Simulation summary

[HSE] ordered AlSe0.5S0.5 (P-6m2, No. 187), neutral Al_Se, 32-atom cell (remark: doubtful): total spin magnetic moment of the cell = 1 Bohr magnetons
[HSE] ZrSiC2 (R3m, No. 160), In_Si, 1 in 7 (remark: doubtful): total spin magnetic moment of the cell = 0.499 Bohr magnetons, largest atomic spin magnetic moment = 0.025 Bohr magnetons
[PBE+D3(BJ)] MoSeS (P-3m1), Fe substituting for Mo (next to 6 S), 1 in 12: total spin magnetic moment of the cell = 2.002 Bohr magnetons, largest atomic spin magnetic moment = 1.262 Bohr magnetons
[DFT-LDA] cubic strontium dichloride, neutral H_i, 24-atom cell: total spin magnetic moment of the cell = 1 Bohr magnetons, largest atomic spin magnetic moment = 0.477 Bohr magnetons
[r²SCAN] BaPbTi2O6 (I4mm, No. 107), F_O (next to 1 Ti), 1 in 18 (remark: doubtful): total spin magnetic moment of the cell = 0.112 Bohr magnetons, largest atomic spin magnetic moment = 0.052 Bohr magnetons
[GGA-PBE] monoclinic aluminum orthoniobate (C2/m, No. 12), As_O (site 2 of 4), 1 in 32 (remark: doubtful): total spin magnetic moment of the cell = 0.111 Bohr magnetons, largest atomic spin magnetic moment = 0.030 Bohr magnetons
[GGA-PBEsol] YScSi2O7 (C2, No. 5), Al_Si, 1 in 6: total spin magnetic moment of the cell = 1 Bohr magnetons, largest atomic spin magnetic moment = 0.337 Bohr magnetons
[vdW-DF-C09] La2ScAlO6 (R-3, No. 148), Cd_Sc, 1 in 4 (remark: doubtful: a missing or small moment may come from starting with too little spin, or none): total spin magnetic moment of the cell = 0.000 Bohr magnetons, largest atomic spin magnetic moment = 0.000 Bohr magnetons